{"formula": "clean Si-Co-Si trilayer-terminated CoSi₂(111)", "case": "intact adsorbed OH, surface concentration Γ = 0.91 nm⁻²", "xc": "r2SCAN on r2SCAN+rVV10 geometries", "work function with the adsorbate [eV]": 5.00}